First-principles data

According to rev-vdW-DF2, extra H atom on NiAl(110) (Al/Ni termination) at a pre-existing H coverage of 8.5 nm⁻² (1.64 nm² of surface per periodic cell) has a net Bader charge of the adsorbate of -0.53 e, a ΔΦ (after minus before adsorption) of 0.04 eV and an upper end of the adsorbate's harmonic vibrational spectrum of 1361 cm⁻¹.